Simulation summary

Compound, Space group, Case, Theory, Result
γ-GeSe, P63mc, carriers: holes, DFT-HSE06, minimum effective mass of holes over all directions at the HSE06 level 0.34 m_0; HSE06-calculated hole mass mh along the highest-mass direction 0.64 m_0; assured HSE06 hole DOS effective mass 0.78 m_0; hole Fermi surface complexity factor (HSE06) 2.0; assured hole Fermi surface complexity factor (HSE06) 2.0; minimum same-k energy spacing between the topmost valence band and the next near the valence band maximum in HSE06 0.68 eV
GeSeS, "P4₂mc, No. 105", carriers: holes, DFT-HSE06, minimum effective mass of holes over all directions at the HSE06 level 0.52 m_0; assured HSE06 hole DOS effective mass 3.42 m_0; hole Fermi surface complexity factor (HSE06) 9.1; assured hole Fermi surface complexity factor (HSE06) 9.1; minimum same-k energy spacing between the topmost valence band and the next near the valence band maximum in HSE06 0.92 eV; average effective mass of holes parallel to the layers from HSE06 0.52 m_0
NaCa2Y2AsS4, C2/m, carriers: holes, DFT-HSE06, minimum effective mass of holes over all directions at the HSE06 level 0.26 m_0; HSE06-calculated hole mass mh along the highest-mass direction 2.30 m_0; assured HSE06 hole DOS effective mass 0.85 m_0; hole Fermi surface complexity factor (HSE06) 1.7; assured hole Fermi surface complexity factor (HSE06) 1.7; minimum same-k energy spacing between the topmost valence band and the next near the valence band maximum in HSE06 0.79 eV
K₄AgPO₄, "P2₁/m, No. 11", carriers: holes, DFT-HSE06, minimum effective mass of holes over all directions at the HSE06 level 0.65 m_0; HSE06-calculated hole mass mh along the highest-mass direction 6.98 m_0; assured HSE06 hole DOS effective mass 1.45 m_0; hole Fermi surface complexity factor (HSE06) 1.4; assured hole Fermi surface complexity factor (HSE06) 1.4